First-principles data

compound  case  method  remark  1σ site-to-site variation in initial-state ΔBE(Si 2p) [eV]
Hf0.5Zr0.5O2/SiO2 on a (001)-oriented silicon substrate  mean line of the regular Si atoms inside the amorphous SiO2 on the channel's lower face in a stack  PBEsol on HSE06 geometries  one small model of the interface; the frozen core made Si's shifts 12% too large in test molecules  0.53
epi-GaP on (001) Si with no strain relaxation  mean line of the regular Si atoms inside the Si in a stack  PBEsol on HSE06 geometries  one small model of the interface; the frozen core made Si's shifts 12% too large in test molecules  0.02